Simulation summary

compound; case; method; remark; free-surface segregation energy from a substitutional site in bulk WSi2 (negative if bound) (solute on the WSi2 fracture surface) [eV]
Cu substituting for W at the tetragonal WSi2(110)/N-terminated TiN(111) coincidence interface; A = 0.71 nm² per solute, coincidence lattice of 4:9 surface meshes, azimuthal rotation 0.2°, TiN strained by 1.2% and 0.4%; r2SCAN; "not checked against measurements; an idealized interface, with no sites tried inside the TiN; the fracture surfaces are metastable"; -4.17